Calculated properties

Task: estimate the optB88-vdW//rev-vdW-DF2 result for CO/CoSi<sub>2</sub>(110), Co/Si-terminated surface (A = 1.21 nm²) (remark: not checked against measurements; the surface itself rearranges; a forced packing, past saturation).
Answer: mean adsorption energy (per adsorbate, negative for favorable adsorption) at a surface density of 13.2 nm⁻² -0.74 eV

Task: estimate the r²SCAN+rVV10//rev-vdW-DF2 result for an adlayer of AlCl on Rh(211) (1.07 nm² cell) (remark: not checked against measurements; at best metastable in rev-vdW-DF2; the slab's lower magnetic state isn't used).
Answer: mean adsorption energy (per adsorbate, negative for favorable adsorption) at a surface density of 5.6 nm⁻² -4.49 eV and mean adsorption energy (per adsorbate, negative for favorable adsorption) at a surface density of 14.1 nm⁻² -3.56 eV

Q: What does r²SCAN+rVV10//rev-vdW-DF2 give for CO on Mo(110) (A = 1.12 nm²) (remark: a forced packing, past saturation)?
A: The mean adsorption energy (per adsorbate, negative for favorable adsorption) at a surface density of 17.8 nm⁻² is -1.12 eV.

Q: What does r²SCAN+rVV10//rev-vdW-DF2 give for AlF on Ru(0001) (A = 1.02 nm²) (remark: not checked against measurements; at best metastable in rev-vdW-DF2; lies above a mixture of thinner and denser layers in rev-vdW-DF2)?
A: The mean adsorption energy (per adsorbate, negative for favorable adsorption) at a surface density of 12.8 nm⁻² is -3.71 eV.